First-principles data

rock-salt ZrN in Fm-3m, (001) surface, 11.4 Å film by GGA-PBEsol => mean density of states in a window of roughly ±0.2 eV centred on EF 0.331 states/eV per atom
Au2In3Sn in R3m, (11-20) surface, 7.0 Å film by GGA-PBEsol => mean density of states in a window of roughly ±0.2 eV centred on EF 0.474 states/eV per atom